Calculated properties

crystal	space group	functional	result
InAl4S7	Pmn21	HSE06	largest unsigned sphere-projected magnetic moment among indium sites 0.22 μ_B
Sc2Co2Cu	P4/mbm	r2SCAN	Curie transition temperature 423 K; magnetic ordering temperature in the mean-field approximation 624 K; θCW 624 K; magnon bandwidth 788 meV